r2SCAN+rVV10 gives Mg7Sr2As6 [P-3m1, trigonal] a formation energy of -1.02 eV per atom.

r²SCAN predicts that Pt3Ge2 [Cmcm, orthorhombic] has a volumetric mass density of 14.99 g/cm3, an energy above the lowest-energy combination of other phases of 10 meV per atom, a cohesive energy (E_coh) of 5.40 eV per atom and a density of states at the Fermi level of 0.36 per eV per atom.

r2SCAN+rVV10 gives Au2La [Imma, orthorhombic] a formation energy of -0.86 eV per atom.

r²SCAN gives ScAgS2 [C2, monoclinic] a volume of 19.8 Å3/atom.